r2SCAN+D3(BJ) gives Cu4Sb4SeS3Te4 (space group Pm) an average electron effective mass of 0.11 m0.

WC predicts that Au3AgIn5 (space group I-4m2) has an electronic DOS in a window of about ±0.2 eV centered on the Fermi energy of 0.336 states/eV per atom.

BEEF-vdW predicts that the (11-20) surface of HfZrCN (space group P3m1) (8.0 Å film) has an electronic DOS in a window of about ±0.2 eV centered on the Fermi energy of 0.373 states/eV per atom.

GGA-PBEsol predicts that the (001) face of tetragonal WPt8 (space group I4/mmm) (slab thickness = 3.9 Å) has an electronic DOS in a window of about ±0.2 eV centered on the Fermi energy of 0.954 states/eV per atom.

rVV10 gives the (110) face of tetragonal InSn (space group I4_1/amd) (slab thickness = 8.6 Å) (remark: doubtful: it includes the strain energy of another functional's geometry) a specific surface energy of 0.6 J m⁻².

GGA-PBEsol predicts that C substituting for N (next to 4 Sc and 2 Zr) in Sc3ZrN4 (space group Cmmm) (1 in 16) has an electronic DOS in a window of about ±0.4 eV centered on the Fermi energy of 0.135 states/eV per atom.

GAM gives the (110) face of cubic BaSrAgBi (space group F-43m) (slab thickness = 8.6 Å) (remark: doubtful: it includes the strain energy of another functional's geometry) a specific surface energy of 0.4 J m⁻².

r²SCAN gives tetragonal Cr2Rh9Co (space group P4/mmm) an a of 3.767 Å and a c-axis lattice parameter of 11.33 Å.